Q: What does HSE06-D3(BJ) on r²SCAN+rVV10 geometries give for one N atom on free-standing monolayer h-BN with a single N vacancy (the relaxed defect's two sides differ, and one is called the upper, where it lands from above)?
A: The calculated Γ-point band gap (71-atom sheet supercell) is 5.65 eV.

Task: estimate the HSE06-D3(BJ) on r²SCAN+rVV10 geometries result for an isolated HCl molecule on defect-free, free-standing hexagonal bilayer SiO2 (in its well within the opening).
Answer: calculated Γ-point band gap (84-atom sheet supercell) 7.34 eV

Task: estimate the r²SCAN+rVV10 result for one H2 molecule on free-standing monolayer h-BN with a single B vacancy (at the equilibrium physisorption geometry) (remark: the molecule can also react with the sheet).
Answer: calculated Γ-point band gap (71-atom sheet supercell) 1.27 eV

Task: estimate the r²SCAN+rVV10 result for one Ne atom on free-standing monolayer h-BN with a four-atom hole (one N and its three neighbours) whose 6 rim atoms are replaced by O (at the equilibrium physisorption geometry).
Answer: calculated Γ-point band gap (68-atom sheet supercell) 5.37 eV

Task: estimate the HSE06-D3(BJ) on r²SCAN+rVV10 geometries result for one Ne atom on free-standing monolayer 1T-HfS2 with one S vacancy in the upper face (in its physisorption well on the upper side).
Answer: calculated Γ-point band gap (47-atom sheet supercell) 0.36 eV

Q: What does HSE06-D3(BJ) on r²SCAN+rVV10 geometries give for free-standing pristine monolayer 1T-PtSe2 (in a periodic sheet of 48 atoms)?
A: The calculated gap between the filled and empty levels at Γ is 1.93 eV.

Q: What does HSE06-D3(BJ) on r²SCAN+rVV10 geometries give for a single Br atom on a freestanding h-BN monolayer with one N vacancy (the relaxed defect's two sides differ, and one is called the upper, where it lands from above)?
A: The calculated Γ-point band gap (71-atom sheet supercell) is 5.04 eV.

Task: estimate the HSE06-D3(BJ) on r²SCAN+rVV10 geometries result for one Ne atom on free-standing monolayer 1H-MoS2 with one Mo vacancy (in its well within the opening).
Answer: calculated Γ-point band gap (80-atom sheet supercell) 1.10 eV

Task: estimate the r²SCAN+rVV10 result for one carbon atom on suspended monolayer 1H-WS2 with a single top-side sulfur vacancy (where it lands from above).
Answer: calculated Γ-point band gap (80-atom sheet supercell) 1.03 eV

Task: estimate the HSE06-D3(BJ) on r²SCAN+rVV10 geometries result for one H2 molecule on free-standing monolayer 1H-MoS2 with two S vacancies, one in each face and as close as they can be (at the equilibrium physisorption geometry) (remark: the molecule can also react with the sheet).
Answer: calculated Γ-point band gap (79-atom sheet supercell) 1.69 eV

Task: estimate the r²SCAN+rVV10 result for one He atom on free-standing monolayer h-BN with a four-atom hole (one N and its three neighbours) whose 6 rim atoms each carry one H (at the top of the permeation barrier).
Answer: calculated Γ-point band gap (74-atom sheet supercell) 5.13 eV

Task: estimate the HSE06-D3(BJ) on r²SCAN+rVV10 geometries result for one neon atom on suspended defect-free monolayer 1H-WS2 (at the equilibrium physisorption geometry).
Answer: calculated Γ-point band gap (81-atom sheet supercell) 2.32 eV

Q: What does HSE06-D3(BJ) on r²SCAN+rVV10 geometries give for one argon atom on suspended defect-free monolayer 1H-MoSe2 (at the top of the permeation barrier)?
A: The calculated Γ-point band gap (81-atom sheet supercell) is 0.96 eV.

Q: What does r²SCAN+rVV10 give for a single S atom on a freestanding h-BN monolayer with one N vacancy (the relaxed defect's two sides differ, and one is called the upper, where it lands from below)?
A: The calculated Γ-point band gap (71-atom sheet supercell) is 1.13 eV.

Q: What does HSE06-D3(BJ) on r²SCAN+rVV10 geometries give for one Ne atom on free-standing pristine hexagonal bilayer SiO2 (in its well within the opening)?
A: The calculated Γ-point band gap (84-atom sheet supercell) is 7.39 eV.

Task: estimate the HSE06-D3(BJ) on r²SCAN+rVV10 geometries result for one Ar atom on free-standing monolayer h-BN with a triangular nine-atom hole (six B and three N) whose 9 rim atoms each carry one H (at the equilibrium physisorption geometry).
Answer: calculated Γ-point band gap (96-atom sheet supercell) 5.30 eV